compound & space group & case & functional & remark & result \\
\hline
SrPbGeSe4 & Ama2 & +3.6% shear strain between [100] and [010] & PBEsol & - & calculated VBM–CBM gap 1.31 eV \\
C6H4FN3 & #43 & - & rVV10 & doubtful & electron effective mass m* 4.75 m0 \\
Ti6NbAl5 & #65 & (010) plane strained biaxially by +0.8% & PBEsol & - & density of states within about 0.4 eV of the Fermi energy 0.888 states/eV per atom; total energy per atom referenced to zero strain 1.601 meV atom⁻¹; avg. in-plane stress (+ = tension) 1.916 GPa \\
Mg2Ni2Si3 & #12 & uniaxial ε_[100] = +2%, ε_⊥ = 0 & LDA & - & density of states within about 0.2 eV of the Fermi energy 0.301 states/eV per atom \\
SrCu4Sb4 & I4/m & - & HSE06 & - & cell volume per atom 23.1 Å3/atom \\
Sr2Pd2Ag & #15 & - & MACE-MPA-0 (machine-learned potential) & - & Voigt–Reuss–Hill shear modulus 20.12 GPa; Hill Young's modulus E_H 52.68 GPa; Voigt-Reuss-Hill Poisson ratio ν_VRH 0.309; polycrystalline longitudinal elastic wave velocity v_l 3.348 km s⁻¹; aggregate shear-wave velocity V_S 1.759 km s⁻¹; Debye temperature from elastic constants 199.4 K \\
LiTaS3 & #62 & (010) plane strained biaxially by +1% & r2SCAN & - & length of lattice vector a 6.136 angstrom; lattice constant b 10.79 angstrom; length of lattice vector c 5.794 angstrom; mass density 4.919 g/cm3; avg. NN distance r_NN 2.345 angstrom; minimum first-shell distance around Li 2.435 angstrom \\
ordered Mg0.5Cd0.5S0.25Se0.75 & #156 & - & HSE06 & - & cell volume per atom 26.7 Å3/atom \\
GeSc2S4 & #119 & - & PBEsol & doubtful: the gap is so narrow that the bands may be inverted & hole conductivity effective mass (directional harmonic mean) 0.194 m0 \\
C22H8S6 & #2 & at 0.5 GPa & HISS & - & calculated lowest direct band-gap energy E_dir 1.409 eV; hole conductivity effective mass (directional harmonic mean) 3.969 m0 \\
Au6Sn2Bi3Sb & #38 & uniaxial strain ∥ [001]: -0.8% & HSE12 & - & calculated VBM–CBM gap 0.00 eV \\
digallium pentatelluride & #87 & +2.25% shear, axes [001] and [100] & HSE06 & doubtful & electron effective mass m* 0.20 m0 \\
ScTaS4 & P2/m & +0.8% biaxial strain in the (100) plane & rVV10 & - & cell volume per atom 21.7 Å3/atom \\
La2CuIrAs2O2 & #115 & - & PBEsol & - & cell volume per atom 17.7 Å3/atom \\
CsBe4As3 & #123 & - & LDA & - & cell volume per atom 17.7 Å3/atom \\
MgCd3Zn2S6 & Cm & - & HSE06 & - & length of lattice vector a 21.01 angstrom; lattice constant b 4.021 angstrom; length of lattice vector c 6.571 angstrom; mass density 4.096 g/cm3; avg. NN distance r_NN 2.417 angstrom; conventional unit cell angle β 90.00 deg \\
MnPt & Amm2 & - & r2SCAN & not the ground state; doubtful & formation energy -0.50 eV per atom \\
C2N4O4Te3 & C2/c & at 6 GPa & BEEF-vdW & doubtful: the gap is so narrow that the bands may be crossed or inverted & calculated lowest direct band-gap energy E_dir 0.285 eV \\
IrRh6Zn & #123 & - & r2SCAN & - & C44 161.4 GPa; Voigt-Reuss-Hill Poisson ratio ν_VRH 0.277; polycrystalline longitudinal elastic wave velocity v_l 5.827 km s⁻¹; aggregate shear-wave velocity V_S 3.238 km s⁻¹; Debye temperature from elastic constants 448.1 K \\
Hf6NiBi2 & #189 & - & r2SCAN & - & mass density 13.39 g/cm3; avg. NN distance r_NN 2.828 angstrom; length of lattice vector a 7.768 angstrom; length of lattice vector c 3.672 angstrom; average distance from the Hf site to its first coordination shell 2.731 angstrom \\
MnGe2 & #139 & - & HSE06 & doubtful & cell volume per atom 17.2 Å3/atom \\
Sc3In2Ga2N7 & #160 & - & GW (G₀W₀@r2SCAN) & - & calculated lowest direct band-gap energy E_dir 2.974 eV \\
Ba2BiSbO6 & #148 & - & LDA & doubtful & hole conductivity effective mass (directional harmonic mean) 0.964 m0 \\
monoclinic aluminum niobate & - & uniaxial strain ∥ [010]: +0.75% & r2SCAN & doubtful & electron effective mass m* 1.34 m0 \\